DFT results

compound & space group & case & functional & remark & result \\
\hline
ScPb2SbO6 & Fm-3m & - & SevenNet-0 (machine-learned potential) & - & energy of formation -1.9 eV/atom \\
SnSi4C5 & P3m1 & at 1.5 GPa & DFT-PBE & - & lattice constant a 3.185 Å; lattice constant c 13.11 Å; density 4.199 g/cm³; mean distance to the nearest neighbour 1.904 Å; shortest distance from Si to its first shell of neighbours 1.851 Å; longest distance from Si to its first shell of neighbours 1.940 Å \\
Mg4MnO5 & I4/mmm & - & MACE-MPA-0 (machine-learned potential) & - & shear modulus (Hill average) 91.65 GPa; Young's modulus (Hill average) 225.0 GPa; elastic constant C11 287.7 GPa; elastic constant C12 47.57 GPa; elastic constant C13 92.00 GPa; elastic constant C33 203.4 GPa \\
HfSSe & P3m1 & -1% isotropic strain within the (0001) plane & PBE+D3(BJ) & without LO-TO splitting & top optical phonon 310 cm-1 \\
ordered Sn$_{0.5}$Si$_{0.5}$O$_2$ & Cmmm & - & GW (G0W0 from PBE) & - & calculated smallest direct gap 3.731 eV \\
Nd$_2$Li$_3$Ag & R-3m & - & MACE-MPA-0 (machine-learned potential) & - & elastic constant C44 13.23 GPa; Poisson's ratio (Hill average) 0.344; longitudinal speed of sound in a polycrystal 2.972 km/s; transverse speed of sound in a polycrystal 1.449 km/s; elastic Debye temperature 168.8 K \\
YSc2N3 & P-3m1 & +2% uniaxial strain along [0001], other dimensions held & PET-OMat-S+D3(BJ) (machine-learned potential) & without LO-TO splitting & top optical phonon 612 cm-1 \\
ZrTa$_6$C$_7$ & R-3m & uniaxial strain ∥ [0001]: -2% & DFT-PBEsol & - & mean transverse strain 0.544 % \\
Al4P3As & Amm2 & +2.4% uniaxial strain along [010] & rSCAN & doubtful & mean electron mass 0.33 m_e \\
Sn$_2$Ge$_2$SeTe$_3$ & Cm & uniaxial strain ∥ [001]: -1.6% & DFT-PBE & doubtful & hole mass (harmonic mean over directions) 0.140 m_e \\
As2Sb2SeTe5 & Pm & -1% biaxial strain in the (001) plane & PBE+D3(BJ) & - & longest distance from As to its first shell of neighbours 3.026 Å; strain normal to the (001) plane 1.116 % \\
Ge$_2$Bi$_2$S$_5$ & Cm & - & DFT (r2SCAN) & - & mean distance from the S site to its first shell of neighbours 2.832 Å \\
ordered Ge$_{0.125}$Si$_{0.875}$C & R3m & - & DFT-PBE & doubtful: it includes the strain energy of another functional's geometry & energy of formation -0.2 eV/atom \\
Heusler NbRu$_2$Al & - & - & optB88-vdW & - & energy of formation -0.6 eV/atom \\
SrCdOTe & Cmcm & - & rev-vdW-DF2 & - & energy of formation -1.4 eV/atom \\
TaWC2 & R-3m & +1.2% uniaxial strain along [0001] & PET-OMat-S (machine-learned potential) & - & volume 11 Å³/atom \\